Computed values

The reaction Al(OiPr)3* → Al vacancy + Al(OiPr)3(g) at a top Al atom (originally bonded to 5 F) on α-AlF3(01-12) at its fivefold site (1.92 nm² cell) was studied in ωB97M-V//r2SCAN+rVV10 (remark: not checked against measurements; a state may be metastable), where its desorption energy of the etch product equals 5.32 eV.